Calculated properties

formula, space group, theory, remark, highest-frequency Γ mode without LO–TO splitting [1/cm]
Ag2Ta2C, "R-3m, #166", SevenNet-l3i5 (machine-learned potential), without LO-TO splitting, 447